DFT results

HfZrO₄ (P2₁/c)
functional: PBE
energy relative to the C2/m structure: -40.31 meV/atom

InAlSb₂ (R3m), with the lattice vectors of InGaSb₂
functional: PBE
bulk modulus: 42 GPa

Ba₂PbBi₂ (Cmc2₁)
functional: PET-OMat-S (machine-learned potential)
bulk modulus: 19 GPa

MoTe₂, sheet, uniaxially strained in-plane by +4.5%, normal to a shortest lattice vector
functional: LDA
electron affinity: 4.1 eV

Hf₅ZrCN₅ (Cm), [001] axis strained uniaxially by -2.4%
functional: r2SCAN
computed band gap: 0.0 eV

GeZrSi₂O₈ (Amm2), external pressure of 1.5 GPa
functional: PBEsol
volume: 10 Å³ per atom

Cd₅S₃Se₂ (R3m)
functional: LDA
computed smallest direct gap: 0.532 eV

RhCo₄Ni (Cm), under biaxial strain of +3% in the (001) plane
functional: PBE
longest distance from Ni to its first shell of neighbours: 2.691 Å
strain normal to the (001) plane: -2.989 %

SrAl₂ZrO₆ (P4/mmm), external pressure of 4 GPa
functional: PBEsol
computed band gap: 1.8 eV

wurtzite AlN (P6₃mc), external pressure of 6 GPa
functional: LDA
mean electronic relative permittivity: 4.492
long-wavelength refractive index (mean over directions): 2.119
birefringence (extraordinary less ordinary index): 0.052
measured: AlN (P63mc) at ambient pressure: electronic permittivity = 4.6, refractive index = 2.1

Pb₂TiMnO₆ (P4/mmm), under biaxial strain of +2% in the (001) plane
functional: MACE-MPA-0 (machine-learned potential)
energy relative to the unstrained cell: 8.109 meV/atom
mean in-plane stress, positive in tension: 5.116 GPa

Mo₄Al₂CN (P-3m1)
functional: MS2
remark: doubtful: it includes the strain energy of another functional's geometry
formation energy: -0.1 eV per atom

ZnO, sheet
functional: PBE0@PBE
electron affinity: 3.0 eV

cubic CaMoO₃, with the lattice vectors of SrMoO₃
functional: PBEsol+U
lowest optical phonon at the zone centre (negative if imaginary): -90.78 cm⁻¹

SnReSe₄ (P2/m)
functional: rev-vdW-DF2
density of states within about 0.2 eV of the Fermi level: 0.676 states/eV per atom
spin polarisation near the Fermi level: 16.66 %
largest spin moment on one atom: 0.712 μB

willemite-II Si3N4 (I-43d)
functional: rev-vdW-DF2
computed band gap: 4.1 eV
measured: Si3N4 (amorphous): band gap = 5.0 eV (298 K)

TaTiCo6Al4 (Pmm2), -1.5% biaxial strain in the (001) plane, other dimensions held
functional: PET-OMat-S (machine-learned potential)
energy relative to the unstrained cell: 6.535 meV/atom
mean in-plane stress, positive in tension: -5.793 GPa

NaAlH₄ (I4₁/a), (001) biaxial strain, ε∥ = -4.5%, ε⊥ = 0
functional: HSE06@PBE
computed band gap: 5.7 eV

NaBaTiNbO6 (F-43m)
functional: MACE-MPA-0+D3(BJ) (machine-learned potential)
volume: 13 Å³ per atom

Y₅AlN₆ (P-6m2)
functional: HSE06
computed smallest direct gap: 2.192 eV

Ca₄SeTe₃ (P-4m2)
functional: PBE
computed smallest direct gap: 2.451 eV

Ga3AlAs3Sb (Cm)
functional: PBEsol
volume: 24 Å³ per atom

NbP (I41md), -1% biaxial strain in the (001) plane
functional: PBEsol
volume: 15 Å³ per atom

In₂B₂N₃Sb (Cm)
functional: rev-vdW-DF2
volume: 16 Å³ per atom

Ga2TeSe (P63mc)
functional: r²SCAN+D3(BJ)
density: 5.233 g/cm³
mean distance to the nearest neighbour: 2.495 Å
lattice constant a: 3.919 Å
lattice constant c: 16.51 Å
mean distance from the Ga site to its 4 nearest neighbours: 2.530 Å

W₃MoS₂Se₆ (P3m1), (0001) biaxial strain, ε∥ = +1.6%, ε⊥ = 0
functional: PBE+D3(BJ)
remark: doubtful: the gap is so narrow that the bands may be inverted
hole mass (harmonic mean over directions): 1.009 m_e

CoWP (Pnma), at 3 GPa
functional: PBE
density of states within about 0.4 eV of the Fermi level: 0.632 states/eV per atom

ScCu₂InO₄ (P2/m), under biaxial strain of -0.5% in the (001) plane
functional: revPBE
remark: doubtful
hole mass (harmonic mean over directions): 4.463 m_e

HfTa2WC4 (R3m)
functional: MACE-MPA-0 (machine-learned potential)
elastic constant C44: 230.2 GPa
Poisson's ratio (Hill average): 0.268
longitudinal speed of sound in a polycrystal: 6.609 km/s
transverse speed of sound in a polycrystal: 3.723 km/s
elastic Debye temperature: 550.6 K

wurtzite InP
functional: PBE
shear modulus (Hill average): 30.90 GPa
Young's modulus (Hill average): 79.07 GPa
energy relative to the zinc blende structure: 5.93 meV/atom
Poisson's ratio (Hill average): 0.280
Vickers hardness (empirical estimate): 4.666 GPa
measured: InP (F-43m): shear modulus = 34 GPa; InP (zincblende, F-43m): Young's modulus = 92 GPa (single crystal, 300 K, any direction within (111) plane, derived from measured elastic constants, ultrasound velocity), Poisson's ratio = 0.369 (single crystal, 300 K, stress and transverse strain within {111} plane, from measured elastic constants, ultrasonic wave velocities), hardness = 520 kgf/mm²

scrutinyite-type SnO₂
functional: revPBE
formation energy: -1.3 eV per atom
measured: SnO2 (tetragonal, P42/mnm): formation enthalpy = -581 kJ/mol (293 K)

rock-salt TiN (Fm-3m)
functional: PBE
density of states within about 0.2 eV of the Fermi level: 0.408 states/eV per atom
mean Fermi velocity: 7.234 10⁵ m/s